DFT results

Compound	Symmetry	Theory	Total magnetic moment per atom [μ_B/atom]
Sc2MoO6	P42/mnm	r2SCAN+U	0.00